r2SCAN run on orthorhombic hafnium(IV) oxide [Pca2_1], Ti_{Hf}–H_{i} pair, charge +2, C1 symmetry, local vibrational mode: the highest of 3, mainly a stretch of O-H finished: harmonic wavenumber = 3546 cm^-1, ω_harm (defect H → D) = 2579 cm^-1, ω_harm (¹⁶O→¹⁸O, one O at 0.97 Å from defect H) = 3535 cm^-1